Crystal  Case  Method  Remark  H binding energy, EF at the center of the Ge band gap, reference interstitial H 1.4 Å into amorphous HfO2, positive when bound [eV]  E_bind(H) referenced to H interstitial 1.4 Å deep in a-HfO2, EF = EC of Ge, positive for binding [eV]
an O vacancy with added H near the interface of HfO2 on Ge(001)  0.4 Å into the amorphous HfO2 from interface 1, the upper (001) face of Ge against HfO2  DFT (r2SCAN)  one site in one model; the passivant doesn't stay bonded at the defect; includes a wider rearrangement of the stack; not checked against measurements  0.09  0.09